According to PBEsol, hexagonal LaAuGe (space group P6₃mc) (at 1.5 GPa) (remark: doubtful) has a N(E) within ~0.2 eV of E_F of 0.162 states/eV per atom. At the PBE+D3(BJ) level, δ-AuSn (space group P6₃/mmc) shows a N(E) within ~0.2 eV of E_F of 0.331 states/eV per atom and a mean Fermi velocity ⟨v_F⟩ of 11.44 10⁵ m/s. According to r2SCAN, rock-salt YS (at 1 GPa) has a N(E) within ~0.2 eV of E_F of 0.434 states/eV per atom and a mean Fermi velocity ⟨v_F⟩ of 9.117 10⁵ m/s. According to r2SCAN, Heusler ScNi₂In has a N(E) within ~0.2 eV of E_F of 0.583 states/eV per atom and a mean Fermi velocity ⟨v_F⟩ of 5.127 10⁵ m/s.